Computed values

Mn-decorated Σ13 [-111](431) symmetrical tilt boundary in fcc copper, substituting for Cu, 1.02 solute atoms per nm²
functional: r2SCAN + Landauer transport
remark: this method missed its lab check on pure metals' clean boundaries; the functionals differ widely on the added resistance; what a magnetic solute adds depends strongly on the functional; may not be converged
spin-resolved specific resistance (spin up): 0.288 fΩ m²
RA of the spin-down channel alone: 0.332 fΩ m²

Ni at the Σ5 (210)[001] symmetric tilt grain boundary in fcc Rh, substituting for Rh, 6.19 solute atoms per nm²
functional: PBEsol + Landauer transport
remark: the same calculation in r2SCAN missed its lab check on pure metals' clean boundaries; the solute changed the boundary's structure; what a magnetic solute adds depends strongly on the functional; the functionals differ on the solute's moment; may not be converged; its magnetic state is unsure
spin-resolved specific resistance (spin up): 0.812 fΩ m²
RA of the spin-down channel alone: 0.812 fΩ m²

substitutional Ni on the Al site at the Σ5(310)[001] symmetric tilt grain boundary of CsCl-type RuAl, 1.18 solute atoms per nm²
functional: PBEsol + Landauer transport
remark: the same calculation in r2SCAN missed its lab check on pure metals' clean boundaries; what a magnetic solute adds depends strongly on the functional; the functionals differ on the solute's moment; may not be converged; its magnetic state is unsure
spin-resolved specific resistance (spin up): 4.54 fΩ m²
RA of the spin-down channel alone: 4.54 fΩ m²